DFT results

- nickel(II) tetrachloroaluminate in #15: r2SCAN+U+rVV10 net magnetic moment 0.00 μB per atom
- fluorite neptunia: r2SCAN net magnetic moment 1.00 μB per atom